{"compound": "freestanding (001)-oriented tetragonal HfO2 (P42/nmc) thin film with a thickness of 8 cation layers", "system": "indexed on a 3.6 × 3.6 × 5.2 Å cell, with 2 H2O taken up on each face per 25 Å² cell", "method": "one-shot HSE06 on r2SCAN+rVV10 orbitals and geometries", "remark": "not checked against measurements", "energy of the crystal that it was cut from relative to the bulk monoclinic (P21/c) phase [meV per cation]": 155.5}
{"compound": "vacuum-separated Hf0.5Zr0.5O2 (101) slab containing 8 cation planes and constructed from the non-centrosymmetric orthorhombic structure (space group Pca2_1)", "system": "polar axis c, Hf and Zr in alternate planes, 1×2 cell, with 3 × (OH⁻ added on the positive face and H⁺ added on the negative face) per 74 Å² cell", "method": "PBEsol on r2SCAN+rVV10 geometries", "remark": "not checked against measurements", "energy of the crystal that it was cut from relative to the bulk monoclinic (P21/c) phase [meV per cation]": 55.2}